Computed values

formula	system	theory	remark	electric quadrupole coupling constant C_Q of the O-17 nucleus [MHz]
low-density amorphous InGaZnO4 (4.75 g/cm³)	O atom (bonded to 3 In; to 4 In without the defect; 3.60 Å from the defect) at an O vacancy (charge 0; the missing O was bonded to 1 In, 1 Ga and 1 Zn; nearest metals In at 1.5 Å, Zn at 1.7 Å, Ga at 2.7 Å, Zn at 2.9 Å and Zn at 3.5 Å)	HSE06 on r²SCAN geometries	such values missed their lab check; a learned potential made the glass; includes a lasting rearrangement of the glass	2.25